Task: estimate the HSE06 result for a substitutional Ag impurity at the Al site (AgAl) in yttrium aluminum garnet (YAG) (on the 16a site with 6 O neighbours at a mean 1.92 Å).
Answer: highest stable charge state 2 e and lowest stable defect charge state -2 e

Task: estimate the result of a mean-field microkinetic model on rev-vdW-DF2 (worse than guessing on published processes) for thermal ALD cycle Mo(C6H6)2/purge/O2/purge/NH3/purge for Mo growth on Mo(110) (doses: 10 Pa for 2 s then 100 Pa for 10 s then 100 Pa for 10 s, with 5 s purges) (remark: this model missed its lab check; the model has no sink for the precursor's carbon, so any that stays limits growth; saturation is unsure, as dense layers rebuild the surface; unlimited, CVD-like growth from an endless supply of gas, with solid C favoured; the precursor alone deposits more if its residues can form a compound).
Answer: net Mo GPC at 400 °C 54 atoms/nm²

Task: estimate the TASK result for a Si vacancy near the Si3N4/Si(001) interface (1.2 Å into the Si from interface 1, at a site bonded to 2 N + 2 Si) (remark: one site in one model; one charge is only metastable; the defect moves or rebonds away from this site; includes a wider rearrangement of the stack; its rebonding leaves an atom further out short of a bond; the same calculation in HSE06 missed its lab check).
Answer: Fermi energy relative to the Si VBM at which charge states -1 and -2 are equally stable 1.36 eV

Task: estimate the r2SCAN result for an O atom (bonded to 1 Ga and 3 Zn; 3.08 Å from the defect) at an O vacancy holding two H (charge 0; as two H on metals; the missing O was bonded to 4 Zn; nearest metals Zn at 1.6 Å, Zn at 1.8 Å, Zn at 2.3 Å, Zn at 2.6 Å and Zn at 3.4 Å) in amorphous oxide of Ga and Zn in the atomic ratio 1:2 (remark: not checked against measurements; a learned potential made the glass; with the core hole its sign may differ).
Answer: initial-state O 1s binding energy relative to the average for oxygen in the defect-free film 0.34 eV and O 1s BE shift (initial state only, same atom, defective minus pristine) -0.08 eV

Q: What does HSE06-D3(BJ)//r2SCAN+rVV10 with a ωB97M-V cluster correction give for the reaction AlMe3 → AlMe2* + Me* (dissociative adsorption) on pristine α-quartz SiO2(0001) reconstructed to close the surface with siloxane bridges (1.44 nm² cell) (remark: not checked against measurements)?
A: The energy change on reactant adsorption (adsorbed minus separated) is -0.65 eV.

Task: estimate the r2SCAN+rVV10 result for zinc blende GaN with Be on 12.5% of the cation sites and Ti on 12.5% of the cation sites (stress-free, one quasi-random Ga36Be6Ti6N48 cell).
Answer: volume per cation site 21.91 Å3

Q: What does r2SCAN give for a Ga atom (bonded to 5 O; 3.52 Å from the defect) at an O vacancy holding one H (charge +1; as H on metal; the missing O was bonded to 2 Ga and 1 Zn; nearest metals Ga at 1.7 Å, Zn at 1.8 Å, Ga at 3.0 Å, Zn at 3.3 Å and Ga at 3.5 Å) in amorphous oxide of Ga and Zn in the atomic ratio 2:1 (remark: not checked against measurements; a learned potential made the glass; without the cell's charged background, about 0.2 eV higher per unit of positive charge; with the core hole its sign may differ)?
A: The initial-state Ga 1s binding energy relative to the average for gallium in the defect-free film is -0.16 eV and the Ga 1s BE shift (initial state only, same atom, defective minus pristine) is -0.14 eV.

Q: What does r2SCAN+rVV10//rev-vdW-DF2 give for the reaction [CH3][N]1[SiH]2[N]([CH3])[C]12[CH3]* → [CH3][N]1[Si]2[N]([CH3])[C]12[CH3]* + H* on Ni/Si-terminated NiSi(010) (axes b < a < c) (remark: not checked against measurements; a pose with a barely broken bond is lower)?
A: The reaction energy relative to isolated adsorbed species, without coadsorbate interactions is 0.04 eV.

Q: What does r2SCAN give for Mg on B's site next to interstitial H in BN in F-43m (in its lowest form at each charge) (remark: one charge would lose its carrier to a band; not checked against measurements)?
A: The (0/+1) charge transition level above the VBM is -0.24 eV, the pressure derivative of the (+1/0) level position above the valence-band maximum is 0 meV/GPa and the d(EC − ET)/dp, +1/0 level is 4 meV/GPa.

Q: What does HSE06 ΔSCF on r2SCAN+rVV10 geometries give for a C atom (bonded to H, O and 2 C) of intact adsorbed iPrOH on clean m-HfO2(001) (coverage 0.95 per nm²) (remark: its lab check passed, but had no case like this; the surface is metastable, as it has a lower form; at best metastable, as a reacted form is lower; a bond of the surface opens)?
A: The C 1s BE (vs. E_vac of the adsorbate-free surface, one-point calibration to experiment) is 292.78 eV.

Q: What does r2SCAN give for migration of the Br interstitial in ruthenium monosilicide in Pm-3m (on the way Br takes a site of Si and pushes that atom out, at the highest saddle for diffusion in three dimensions, Br next to 3 Si and 6 Ru, host Si displaced off the lattice sites)?
A: The Br Bader charge is -0.50 e and the Br Bader volume is 14.7 Å3.

Q: What does r2SCAN give for interstitial As in wurtzite BeO in P63mc (charge +3)?
A: The shortest As–O interatomic distance is 1.80 Å, the bond-stretching force constant k between As and its nearest O neighbor is 18.1 eV/Å², the separation of arsenic from its 2nd nearest neighbouring oxygen atom is 1.87 Å, the As–O stretching force constant for the 2nd nearest O atom is 8.3 eV/Å², the As–O distance (3rd to 4th nearest O atoms) is 1.88 Å and the As–O bond-stretching force constant k (3rd–4th closest O atoms) is 9.4 eV/Å².

Q: What does harmonic transition-state theory on rev-vdW-DF2 give for the reaction Ni(dmap)2* → Ni(CH3N(CH3)CH2C(CH3)O)(dmap)* + H* on Al/Ni-terminated NiAl(110) precovered with 21.9 Ni per nm² (1.64 nm² cell, dmap: 1-dimethylamino-2-propoxide) (remark: this method missed its lab check on clean surfaces' barriers; may be too fast, as any rise to the separated fragments isn't counted)?
A: The log10(kf/s⁻¹) at 200 °C is 6.4, the log10(kf/s⁻¹) at 300 °C is 7.6, the log10(kf/s⁻¹) at 400 °C is 8.5 and the log10 of the fraction of gas-phase collisions with the surface that lead to reaction at 300 °C is 0.0.

Q: What does r2SCAN give for an O atom (bonded to 2 Ga and 1 Zn; 3.33 Å from the defect) at an O vacancy holding two H (charge +2; as one H on metal and a hydroxyl; the missing O was bonded to 2 Ga and 1 Zn; nearest metals Ga at 1.5 Å, Zn at 2.4 Å, Ga at 2.5 Å, Zn at 3.1 Å and Zn at 3.3 Å) in amorphous oxide of Ga and Zn in the atomic ratio 1:1 (remark: such values missed their lab check; a learned potential made the glass)?
A: The C_Q (e²qQ/h) of ¹⁷O is -4.33 MHz and the electric-field-gradient (EFG) asymmetry η is 0.81.

Q: What does transition-state theory with Eckart tunneling on ωB97M-V//ωB97X-D3(BJ) give for the gas-phase abstraction Ir(acac)(cod) + CH3 → Ir(CH3C(O)CHC(CH2)O)(cod) + CH4 (acac: acetylacetonate, cod: 1,5-cyclooctadiene) (remark: not checked against measurements)?
A: The log10 P_rxn (per collision, T = 100 °C, high-pressure limit) is -8.6, the log10 P_rxn (per collision, T = 200 °C, high-pressure limit) is -7.7, the log10 P_rxn (per collision, T = 300 °C, high-pressure limit) is -7.1 and the log10 P_rxn (per collision, T = 400 °C, high-pressure limit) is -6.6.

Task: estimate the transition-state theory on r2SCAN+rVV10 result for the etch step I2(g) → I (on a further Si) + I (on a further Si), with the surface's Si-Si parted, and Si-H formed (the first reaction of I2 near the Si-Si back bond of (*Si)3SiI) on Si(111) with a single hydrogen atom chemisorbed on each first-layer silicon atom (1.15 nm² cell) (remark: this method missed its lab check on barriers; another bond may react more easily).
Answer: log10 of the rate of passage through the TS in s⁻¹ per free site from the gas-phase reactant at 1 Torr and 25 °C -9.4, log10 of the rate of passage through the TS in s⁻¹ per free site from the gas-phase reactant at 1 Torr and 250 °C -4.3, log10 of the rate of passage through the TS in s⁻¹ per free site from the gas-phase reactant at 1 Torr and 600 °C -1.5, log10 of the rate constant in s⁻¹ for reaction from the adsorbed state at 25 °C -4.1, log10 of the rate constant in s⁻¹ for reaction from the adsorbed state at 250 °C 3.2 and log10 of the rate constant in s⁻¹ for reaction from the adsorbed state at 600 °C 7.1

Q: What does r2SCAN + T-matrix and Boltzmann transport give for a substitutional Ir impurity at the Si site (IrSi) in zinc blende Ge0.5Si0.5 in F-43m (ordered model, charge +1, no free-carrier scattering) (remark: this method missed its lab check on dopants that give free carriers; the real, disordered material conducts heat much less well)?
A: The lattice thermal conductivity at 300 K for a defect concentration of 1 × 10¹⁷ cm⁻³ is 126 W m-1 K-1, the lattice thermal conductivity κL (300 K, 1e18 defects/cm³) is 115 W m-1 K-1, the κL at 300 K with 1 × 10¹⁹ defects/cm³ is 82.0 W m-1 K-1, the phonon thermal conductivity at 300 K and a defect density of 1 × 10²⁰ cm⁻³ is 38.7 W m-1 K-1 and the κph (T = 300 K, n_def = 1 × 10²¹ cm⁻³) is 12.5 W m-1 K-1.

Q: What does ωB97M-V//ωB97X-D3(BJ) give for the gas-phase dissociation Co(iPr-amd)2⁺ → Co(iPr-amd)⁺ + iPr-amd (iPr-amd: N,N'-diisopropylacetamidinato) (remark: not checked against measurements)?
A: The energy of dissociation at 0 K is 3.48 eV.

Task: estimate the rev-vdW-DF2 result for the elementary step CoCl2* → CoCl* + Cl* on the Si termination of CoSi2(111) at 10.8 nm⁻² H precoverage (1.12 nm² cell).
Answer: length of the breaking Co-Cl bond in the transition state 2.83 Å, transition-state imaginary-mode wavenumber with immobile slab atoms, sign dropped 99 cm⁻¹, Q_ads^TS (Bader, net) -1.13 e and ZPVE correction to the forward barrier height -0.01 eV

Task: estimate the r2SCAN result for an ordered alloy with vanadium at a site fraction x = 1/8 on the titanium sublattice of titanium nitride in Fm-3m (neutral Ti7VN8 cell of symmetry Fm-3m, in tension along [100], other stresses relaxed).
Answer: lateral strain in the [010] direction at 1% elongation -0.2 %, lateral strain in the [010] direction at 2.5% elongation -0.4 %, lateral strain in the [010] direction at 5% elongation -0.8 %, lateral strain in the [010] direction at 7.5% elongation -1.1 %, lateral strain in the [010] direction at 10% elongation -1.4 % and lateral strain in the [010] direction at 12.5% elongation -1.8 %

Q: What does r2SCAN+rVV10 give for cation-codoped polar orthorhombic ZrO2 containing Ba (3.12% of cation sites) and Mo (3.12% of cation sites) (stress-free, one quasi-random Zr30BaMoO64 cell, uniform polarization reversal with oxygen crossing the cation planes, through Pbcm) (remark: not checked against measurements)?
A: The transition-state energy for polarization switching, relative to the initial polar state is 116.2 meV per formula unit, the E_reversed − E_initial (dopants fixed in place) is 1.1 meV per formula unit and the ferroelectric polarization Ps along c, half of the total reversal 2P_s is 67.4 μC/cm².

Q: What does r2SCAN ΔSCF on r2SCAN+rVV10 geometries give for a surface Co atom (bonded to 9 Co, and to C of the adsorbate; 0.1 Å above the adsorbate-free surface's top heavy atom; one of 3 alike) beside reacted SiMe3(NHSiMe3) (split into C5H16NSi2 (on Co) and CH3 (on Co)) on bare Co(0001) (coverage 0.68 per nm²) (remark: its lab check passed, but had no case like this; its calibration, in a metal, may not carry over; other products may be lower; about the mean of a spin-split line)?
A: The Co 2p3/2 core-level binding energy (CLBE, Fermi-level reference, aligned to one measured peak) is 778.32 eV.

Task: estimate the r2SCAN result for an extra Ga atom in amorphous SiO2 with one OH group to six Si (charge +1, mean over cells) (remark: not checked against measurements; the glass is a bond-switching model; a lower path may be missing).
Answer: barrier for 10 Å migration out of its deepest site 1.08 eV

Q: What does PBEsol ΔSCF on r2SCAN+rVV10 geometries give for a Cl atom (in Cl3Zr; bonded to Zr) of reacted ZrCl4 (split into Cl3Zr (on Ga and O) and Cl (on Ga)) on pristine (010) facet of β-phase Ga2O3 (coverage 0.73 per nm²) (remark: its lab check passed, but had no case like this; the surface is metastable, as it has a lower form; other products may be lower)?
A: The Cl 2p3/2 BE (vs. E_vac of the adsorbate-free surface, one-point calibration to experiment) is 203.72 eV.

Task: estimate the HSE06 result for a regular Si-Si bond with added 2 F near the interface of SiO2 on relaxed Si0.25Ge0.75(001) (0.7 Å into the Si0.25Ge0.75 from interface 2) (remark: one site in one model; not checked against measurements).
Answer: passivation reaction energy relative to F2 molecules, with the Fermi level at Si0.25Ge0.75 midgap (negative if exothermic) -7.61 eV and passivation reaction energy (negative if exothermic) from 2 HF, releasing H2 (Fermi level at mid-gap of Si0.25Ge0.75) -1.80 eV

Task: estimate the r2SCAN result for B on Al's site next to interstitial N in wurtzite AlN in P63mc (charge -1, Cs symmetry, atom: the defect's B, with 4 N as neighbours).
Answer: single-atom spring constant k_max along the stiffest direction with all other atoms clamped 34.0 eV/Å², on-site force constant along the intermediate principal axis (all other atoms fixed) 16.6 eV/Å² and self-force constant along the softest principal axis with the rest of the lattice frozen 12.1 eV/Å²

Task: estimate the PBE0-D3(BJ)//ωB97X-D3(BJ) result for the gas-phase dissociation Mo(C2Me2)(CO)5 → Mo(C2Me2)(CO)4 + CO (C2Me2: 2-butyne) (remark: not checked against measurements).
Answer: BDE(0 K) 0.98 eV

Q: What does harmonic transition-state theory on rev-vdW-DF2 give for the reaction Hf(CH3)2Cp2* + H* → Hf(CH3)2(Cp)* + CpH* on Si-terminated HfSi(210) (axes b < c < a) (remark: this method missed its lab check on barriers; only an estimate, as no saddle converged)?
A: The log10 of the forward rate constant in s⁻¹ at 200 °C, per site at unit coverages is 3.5, the log10 of the forward rate constant in s⁻¹ at 300 °C, per site at unit coverages is 5.1, the log10 of the forward rate constant in s⁻¹ at 400 °C, per site at unit coverages is 6.2 and the lg(k_rev/s⁻¹) at 300 °C, site-normalised, unit coverages is 1.7.

Q: What does r2SCAN give for an O atom (bonded to 4 In; 3.00 Å from the defect) at an O vacancy with one H 2.6 Å away (charge -1; as H on metal; the missing O was bonded to 4 In; the metals nearest to the vacant site are In at 1.8 Å, In at 2.1 Å, In at 2.3 Å, In at 3.0 Å and In at 3.9 Å) in glassy In2O3 (remark: such values missed their lab check; a learned potential made the glass; it may ionize in a larger cell; metals trap two of the electrons, and in HSE06 such forms are almost never as stable as charge +1)?
A: The C_Q (e²qQ/h) of ¹⁷O is 3.96 MHz and the electric-field-gradient (EFG) asymmetry η is 0.56.

Q: What does transition-state theory with Eckart tunneling on PBE0-D3(BJ)//ωB97X-D3(BJ) give for the gas-phase reaction TaF5 + PH3 → Ta(PH2)F4 + HF (remark: the same calculation in ωB97M-V missed its lab check on rates)?
A: The log10 of the high-pressure-limit rate constant (cm³ molecule⁻¹ s⁻¹) at 100 °C is -28.6, the log10 of the high-pressure-limit rate constant (cm³ molecule⁻¹ s⁻¹) at 200 °C is -25.3, the log10 of the high-pressure-limit rate constant (cm³ molecule⁻¹ s⁻¹) at 300 °C is -23.1 and the log10 of the high-pressure-limit rate constant (cm³ molecule⁻¹ s⁻¹) at 400 °C is -21.6.

Q: What does DLPNO-CCSD(T)/CBS//B3LYP-D4 plus ωB97M-V/SMD solvation give for Si–Si bond cleavage in the silicon cluster model SiH(SiH3)(OH)-SiH3 by HF and H3O⁺ in aqueous solution (3 further explicit waters, etchant at 1 mol/L, its parts already together, associative path) (remark: this method missed its lab check)?
A: The Gibbs free energy of the reactant complex relative to the separated reactants at 25 °C is 21.6 kJ/mol, the ΔG‡(TS1) vs. separated reactants (Si–F formation + H transfer, 25 °C) is 88.7 kJ/mol, the Gibbs free energy of the first intermediate (adduct) relative to the separated reactants at 25 °C is 73.5 kJ/mol, the Gibbs free energy change from the separated reactants to the second intermediate, an adduct, at 25 °C is 20.6 kJ/mol, the Gibbs energy of the third transition state relative to the separated reactants (Si-Si breaks and 2 H transfers, 25 °C) is 122.6 kJ/mol and the free energy of the product complex with respect to the isolated reactants at 25 °C is -99.0 kJ/mol.

Task: estimate the LAK on r2SCAN geometries result for an O atom (bonded to 1 In and 2 Ga; 2.96 Å from the defect) at interstitial H (charge +1; as a hydroxyl; nearest metals Ga at 2.4 Å, In at 2.6 Å, Ga at 2.7 Å, In at 2.7 Å and Ga at 2.8 Å) in amorphous oxide of In and Ga in the atomic ratio 2:1 (remark: such values missed their lab check; a learned potential made the glass).
Answer: C_Q (e²qQ/h) of ¹⁷O 4.98 MHz